At the DFT-LDA level, wurtzite CdS (+3% biaxial strain in the (0001) plane) shows a minimum optical phonon frequency ω$_{min}$ at the Γ point (imaginary modes negative) of 44.94 cm⁻¹.

At the DFT (PBEsol) level, PbSn2SSe2 (space group P-3m1) (-2.4% biaxial strain in the (11-20) plane) shows a minimum optical phonon frequency ω$_{min}$ at the Γ point (imaginary modes negative) of 33.35 cm⁻¹.

At the MACE-MPA-0 (machine-learned potential) level, CuCsI$_3$ (space group P6$_3$/mmc) shows a minimum optical phonon frequency ω$_{min}$ at the Γ point (imaginary modes negative) of -32.93 cm⁻¹.

At the PET-OMat-S+D3(BJ) (machine-learned potential) level, CsInS3 (space group P21/c) shows a minimum optical phonon frequency ω$_{min}$ at the Γ point (imaginary modes negative) of 27.21 cm⁻¹.

According to DFT (PBE), ordered Hf$_{0.25}$Ti$_{0.75}$O$_2$ (space group Immm) has a minimum optical phonon frequency ω$_{min}$ at the Γ point (imaginary modes negative) of -141.9 cm⁻¹.

At the GFN1-xTB (tight binding) level, NiCo$_2$Si$_6$ (space group I4/mmm) shows a minimum optical phonon frequency ω$_{min}$ at the Γ point (imaginary modes negative) of 46.40 cm⁻¹.

According to MACE-MPA-0 (machine-learned potential), LiAgO (space group R3m) has a minimum optical phonon frequency ω$_{min}$ at the Γ point (imaginary modes negative) of 31.98 cm⁻¹.

At the PET-OMat-S (machine-learned potential) level, 2H-SiC (space group P6$_3$mc) (+1.5% biaxial strain in the (0001) plane) shows a minimum optical phonon frequency ω$_{min}$ at the Γ point (imaginary modes negative) of 257.8 cm⁻¹.

According to DFT (PBEsol), Au3AsS3 (space group R3c) has a minimum optical phonon frequency ω$_{min}$ at the Γ point (imaginary modes negative) of 29.04 cm⁻¹, an average electronic part of the relative permittivity of 12.00 and an orientationally averaged refractive index in the long-wavelength limit of 3.465.

According to CHGNet 0.3.0 (machine-learned potential), Ni2MnIn (space group Fm-3m) has a minimum optical phonon frequency ω$_{min}$ at the Γ point (imaginary modes negative) of 95.63 cm⁻¹.

According to DFT (PBEsol), ordered PbHf$_{0.5}$Ti$_{0.5}$O$_3$ (space group I4mm) has a minimum optical phonon frequency ω$_{min}$ at the Γ point (imaginary modes negative) of -36.38 cm⁻¹, an average electronic part of the relative permittivity of 6.908, an orientationally averaged refractive index in the long-wavelength limit of 2.628 and an optical birefringence (extraordinary minus ordinary) of -0.053.

At the DFT-LDA level, alpha-quartz SiO2 (space group P3221) (at 1.5 GPa) shows a minimum optical phonon frequency ω$_{min}$ at the Γ point (imaginary modes negative) of 133.5 cm⁻¹, an average electronic part of the relative permittivity of 2.585, an orientationally averaged refractive index in the long-wavelength limit of 1.608 and an optical birefringence (extraordinary minus ordinary) of 0.011. In experiments on SiO2 (quartz (amethyst), P3121) at ambient pressure, the size of the birefringence is 0.009 (single crystal). In experiments on SiO2 (quartz, P3121) at ambient pressure, the refractive index is 1.553 (at 589.3 nm, 293 K). In experiments on SiO2 (α-quartz, P3121) at ambient pressure, the electronic permittivity is 2.4.